Calculations on KSn2(AsO4)3 [R-3c] with r²SCAN yield a m*_DOS (electrons) of 0.35 m_0, a 300 K effective density of conduction-band states N_C of 5.1e+18 cm^-3, an energy separation to the next conduction band of 1.86 eV, a m_h of 3.3 m_0, a m*_DOS,h of 3.3 m_0 and an effective DOS N_v (T = 300 K) of 1.5e+20 cm^-3.

With r2SCAN+rVV10, we obtain for TaPNCl7 [P2_1/c] a m*_DOS (electrons) of 17 m_0, a 300 K effective density of conduction-band states N_C of 1.7e+21 cm^-3, an energy separation to the next conduction band of 0.00 eV, a m_h of 9.4 m_0, a m*_DOS,h of 8.5 m_0 and an effective DOS N_v (T = 300 K) of 6.2e+20 cm^-3.

With r2SCAN+rVV10, we obtain for C8H10MnN4O6 [P2_1/c] a m*_DOS (electrons) of 7.0 m_0, a 300 K effective density of conduction-band states N_C of 4.6e+20 cm^-3, a spacing of the two lowest conduction bands in the spin channel of the CBM of 0.00 eV, a m_h of 14 m_0, a m*_DOS,h of 10 m_0 and an effective DOS N_v (T = 300 K) of 8.1e+20 cm^-3.

With r²SCAN, we obtain for Na2CaTiO4 [I-42m] a m*_DOS (electrons) of 0.70 m_0, a 300 K effective density of conduction-band states N_C of 1.5e+19 cm^-3, an energy separation to the next conduction band of 1.14 eV, a m_h of 12 m_0, a m*_DOS,h of 18 m_0 and an effective DOS N_v (T = 300 K) of 1.9e+21 cm^-3.

Calculations on C18H26N4NiO4 [P-1] with r2SCAN+rVV10 yield a m*_DOS (electrons) of 15 m_0, a 300 K effective density of conduction-band states N_C of 1.5e+21 cm^-3, a spacing of the two lowest conduction bands in the spin channel of the CBM of 0.31 eV, an energy of the opposite-spin conduction band minimum above the CBM of 0.33 eV, a m_h of 33 m_0 and a m*_DOS,h of 8.9 m_0.

Calculations on RbPbPrBr6 [P-31c] with r2SCAN+rVV10 yield a m*_DOS (electrons) of 18 m_0, a 300 K effective density of conduction-band states N_C of 1.9e+21 cm^-3, an energy separation to the next conduction band of 0.00 eV, a m_h of 9.5 m_0, a m*_DOS,h of 14 m_0 and an effective DOS N_v (T = 300 K) of 1.3e+21 cm^-3.

With r2SCAN+rVV10, we obtain for RaTe2 [C2/c] a m*_DOS (electrons) of 0.72 m_0, a 300 K effective density of conduction-band states N_C of 1.5e+19 cm^-3, an energy separation to the next conduction band of 0.17 eV, a m_h of 1.3 m_0, a m*_DOS,h of 3.5 m_0 and an effective DOS N_v (T = 300 K) of 1.7e+20 cm^-3.

With r2SCAN+rVV10, we obtain for CsCuIrBr6 [C2] a m*_DOS (electrons) of 5.4 m_0, a 300 K effective density of conduction-band states N_C of 3.2e+20 cm^-3, a spacing of the two lowest conduction bands in the spin channel of the CBM of 1.85 eV, an energy of the opposite-spin conduction band minimum above the CBM of 1.88 eV, a m_h of 8.7 m_0 and a m*_DOS,h of 8.6 m_0.

Calculations on Ba4ZrOs3O12 [R-3m] with r²SCAN yield a m*_DOS (electrons) of 11 m_0, a 300 K effective density of conduction-band states N_C of 9.6e+20 cm^-3, a spacing of the two lowest conduction bands in the spin channel of the CBM of 0.00 eV, a m_h of 4.3 m_0, a m*_DOS,h of 6.8 m_0 and an effective DOS N_v (T = 300 K) of 4.5e+20 cm^-3.

With r²SCAN, we obtain for BaYPuO6 [P-31c] a m*_DOS (electrons) of 13 m_0, a 300 K effective density of conduction-band states N_C of 1.2e+21 cm^-3, a spacing of the two lowest conduction bands in the spin channel of the CBM of 0.00 eV, an energy of the opposite-spin conduction band minimum above the CBM of 0.15 eV, a m_h of 4.1 m_0 and a m*_DOS,h of 2.6 m_0.

Calculations on CsPbPO4 [Pnma] with r²SCAN yield a m*_DOS (electrons) of 1.8 m_0, a 300 K effective density of conduction-band states N_C of 6.1e+19 cm^-3, an energy separation to the next conduction band of 0.26 eV, a m_h of 3.0 m_0, a m*_DOS,h of 7.5 m_0 and an effective DOS N_v (T = 300 K) of 5.1e+20 cm^-3.

With r2SCAN+rVV10, we obtain for C15H12ClNO2 [C2] a m*_DOS (electrons) of 4.6 m_0, a 300 K effective density of conduction-band states N_C of 2.5e+20 cm^-3, an energy separation to the next conduction band of 0.01 eV, a m_h of 32 m_0, a m*_DOS,h of 13 m_0 and an effective DOS N_v (T = 300 K) of 1.2e+21 cm^-3.

Calculations on NH4Fe(SO4)2·2H2O [P1] with r2SCAN+U+rVV10 yield a m*_DOS (electrons) of 13 m_0, a 300 K effective density of conduction-band states N_C of 1.2e+21 cm^-3, a spacing of the two lowest conduction bands in the spin channel of the CBM of 0.06 eV, an energy of the opposite-spin conduction band minimum above the CBM of 3.63 eV, a m_h of 9.3 m_0 and a m*_DOS,h of 6.4 m_0.

Calculations on Cs4NdPm3Se8 [R-3m] with r2SCAN+rVV10 yield a m*_DOS (electrons) of 1.2 m_0, a 300 K effective density of conduction-band states N_C of 3.2e+19 cm^-3, an energy separation to the next conduction band of 0.00 eV, a m_h of 0.76 m_0, a m*_DOS,h of 1.5 m_0 and an effective DOS N_v (T = 300 K) of 4.7e+19 cm^-3.

With r2SCAN+rVV10, we obtain for Tl2MgUSe4 [P2/m] a m*_DOS (electrons) of 2.6 m_0, a 300 K effective density of conduction-band states N_C of 1.1e+20 cm^-3, a spacing of the two lowest conduction bands in the spin channel of the CBM of 0.18 eV, a m_h of 2.1 m_0, a m*_DOS,h of 3.1 m_0 and an effective DOS N_v (T = 300 K) of 1.4e+20 cm^-3.

With r²SCAN, we obtain for MgInAlO4 [P4_122] a m*_DOS (electrons) of 0.34 m_0, a 300 K effective density of conduction-band states N_C of 5e+18 cm^-3, an energy separation to the next conduction band of 2.01 eV, a m_h of 2.1 m_0, a m*_DOS,h of 2.9 m_0 and an effective DOS N_v (T = 300 K) of 1.2e+20 cm^-3.